Compound, Space group, System, Theory, Remark, Result
H₂O* → OH* + H* on Ru(0001) already carrying 2.9 × 10¹⁴ PF₃/cm², -, A = 1.02 nm², optB88-vdW//rev-vdW-DF2, the same calculation in rev-vdW-DF2 missed its lab check on clean surfaces' barriers, "Ea from the adsorbed reactant 0.97 eV; Ea,rev (from separately adsorbed products) 1.29 eV; change in apparent activation energy relative to the clean surface, both measured from the gas phase -0.02 eV"
the reaction hfac* + CH3OH* → Hhfac* + CH3O* on Ir(211), -, "Hhfac: hexafluoroacetylacetone (enol), hfac: hexafluoroacetylacetonate", RPBE//rev-vdW-DF2, not checked against measurements, reaction energy with each species adsorbed separately -0.14 eV
bare amorphous Al2O3, -, "Al atom (bonded to 3 Cl, and to 2 O of the surface) of intact adsorbed AlCl3, coverage 0.90 per nm²", HSE06 ΔSCF on r2SCAN+rVV10 geometries, "its lab check passed, but had no case like this; one small patch, and a learned potential made the glass; partly dissociated, with a bond stretched by over 18%; a bond of the surface opens", Al 2p3/2 binding energy shift relative to the substrate peak 1.18 eV
"amorphous mixed oxide of indium, gallium and zinc in the atomic proportions 2:3:1", -, "Ga atom (bonded to 4 O; 3.80 Å from the defect) at an O vacancy with one H 3.9 Å away (charge -1; as H on metal; the missing O was bonded to 1 In, 2 Ga and 1 Zn; the metals nearest to the vacant site are Zn at 1.5 Å, Ga at 1.8 Å, Ga at 2.1 Å, Zn at 2.6 Å and In at 3.6 Å)", r²SCAN, "not checked against measurements; a learned potential made the glass; metals trap two of the electrons, and in HSE06 such forms are almost never as stable as charge +1; without the cell's charged background, about 0.2 eV higher per unit of positive charge; with the core hole its sign may differ", initial-state Ga 1s core-level shift (CLS) from the mean Ga binding energy in the defect-free film 0.32 eV; initial-state ΔBE(Ga 1s) vs. the same atom without the defect 0.24 eV
monoclinic HfO2, P21/c, "N on O's site next to Ta on Hf's site, on the O site with 3 Hf neighbours at a mean 2.08 Å, net spin 0 μB at charge +2 and 1 μB at charge +1", r²SCAN, one charge is never the lowest (negative U); this method missed its lab check, (2+/+) CTL above the VBM 0.52 eV; (2+/+) CTL below the CBM 4.06 eV
surface step HI* + O* → OH* + I* on tetragonal MoSi₂(110) (mixed Mo/Si termination), -, -, harmonic transition-state theory on optB88-vdW//rev-vdW-DF2, the same calculation in rev-vdW-DF2 missed its lab check on barriers, "log10 of the site-normalized forward rate constant in s⁻¹ at unit coverages, 200 °C 12.6; log10 of the site-normalized forward rate constant in s⁻¹ at unit coverages, 300 °C 12.5; log10 of the site-normalized forward rate constant in s⁻¹ at unit coverages, 400 °C 12.4; common logarithm of the rate constant of the back reaction in s⁻¹ per site, at 300 °C and unit coverages 7.0"
cassiterite (SnO₂), -, "Ir_Sn defect, charge-state-specific ground-state geometry", HSE06, the supercell may bias an open shell's anisotropy; not checked against measurements, "formation energy change ΔE_form at the VBM for defect charge +2 and a -1.5% hydrostatic change in cell volume -94 meV; formation energy change ΔE_form at the VBM for defect charge +2 and a +1.5% hydrostatic change in cell volume 86 meV; change in defect formation energy at -2% biaxial strain in the (001) plane for charge state +2, with the Fermi level at the VBM -276 meV; change in defect formation energy at +2% biaxial strain in the (001) plane for charge state +2, with the Fermi level at the VBM 199 meV; strain-induced shift in formation energy for charge state q = +2 with EF at the valence band maximum, uniaxial stress along [100], ε = -1% -31 meV; strain-induced shift in formation energy for charge state q = +2 with EF at the valence band maximum, uniaxial stress along [100], ε = +1% 20 meV"
gas-phase silylation Ni(dmap)2 + Si2H6 → Ni(SiH3)(dmap) + SiH3OCH(CH2N(CH3)2)(CH3), -, dmap: 1-dimethylamino-2-propoxide, PW6B95-D3(BJ)//ωB97X-D3(BJ), "not checked against measurements; the saddle lies below the separated products; part of the path wasn't followed, so the barrier may be higher", "TS enthalpy at 298 K relative to the separated reactants, triplet path 8.7 kJ mol⁻¹"